First-principles data

| crystal | symmetry | method | result |
|---|---|---|---|
| orthorhombic Hf1 Mo1 O4 | Cmmm, orthorhombic | r2SCAN+U, with HSE06's ε∞ | highest optical phonon frequency for q → 0 including the nonanalytic term 792 1/cm |
| orthorhombic O5 Sb2 V1 | Pnma, orthorhombic | r2SCAN+U, with PBEsol+U's ε∞ | highest optical phonon frequency for q → 0 including the nonanalytic term 1019 1/cm; Δn(0) 1.14 |
| orthorhombic Cr1 Ge1 O5 Y1 | Pbam, orthorhombic | r2SCAN+U, with HSE06's ε∞ | highest optical phonon frequency for q → 0 including the nonanalytic term 880 1/cm; Pekar factor 1/ε∞ − 1/ε_0 0.1645 |
| orthorhombic O7 Sr1 V3 | Pmmn, orthorhombic | r2SCAN+U, with HSE06's ε∞ | highest optical phonon frequency for q → 0 including the nonanalytic term 1067 1/cm |
| wolframite-type MnMoO4 | P2/c | r2SCAN+U, with HSE06's ε∞ | highest optical phonon frequency for q → 0 including the nonanalytic term 875 1/cm; greatest of the three principal refractive indices 2.45 |
| Ag2MnV2O7 | P-421m | r2SCAN+U, with HSE06's ε∞ | highest optical phonon frequency for q → 0 including the nonanalytic term 946 1/cm; greatest of the three principal refractive indices 1.95 |
| Cd3MnTe4 | Pmm2 | r2SCAN+rVV10, with PBEsol+U's ε∞ | highest optical phonon frequency for q → 0 including the nonanalytic term 199 1/cm |
| LiGdMo2O8 | I-4 | r2SCAN+U, with HSE06's ε∞ | highest optical phonon frequency for q → 0 including the nonanalytic term 921 1/cm; greatest of the three principal refractive indices 1.98 |
| trigonal Mg2 O3 V1 | P-3m1, trigonal | r2SCAN+U, with HSE06's ε∞ | highest optical phonon frequency for q → 0 including the nonanalytic term 707 1/cm; greatest of the three principal refractive indices 1.97 |
| triclinic O24 Sc7 V9 | P1, triclinic | r2SCAN+U, with HSE06's ε∞ | highest optical phonon frequency for q → 0 including the nonanalytic term 738 1/cm |
| tetragonal Mg4 Mn1 S5 | I-4, tetragonal | r2SCAN+rVV10, with HSE06's ε∞ | highest optical phonon frequency for q → 0 including the nonanalytic term 425 1/cm |
| monoclinic Ca1 Co1 O6 Si2 | C2/c, monoclinic | r2SCAN+U, with HSE06's ε∞ | highest optical phonon frequency for q → 0 including the nonanalytic term 1130 1/cm; Δn(0) 0.389 |
| double perovskite NiMnSc2O6 | - | r2SCAN+U, with HSE06's ε∞ | highest optical phonon frequency for q → 0 including the nonanalytic term 761 1/cm; greatest of the three principal refractive indices 2.38 |
| ilmenite-type MnGeO3 | - | r2SCAN+U, with HSE06's ε∞ | highest optical phonon frequency for q → 0 including the nonanalytic term 711 1/cm; Δn(0) 0.334 |
| triclinic Ba3 Nb1 O6 | P1, triclinic | r2SCAN+rVV10, with HSE06's ε∞ | highest optical phonon frequency for q → 0 including the nonanalytic term 751 1/cm; total width of the hyperbolic bands 422 1/cm |
| CaLaCrVO6 | Pc | r2SCAN+U, with HSE06's ε∞ | highest optical phonon frequency for q → 0 including the nonanalytic term 769 1/cm; Δn(0) 0.634 |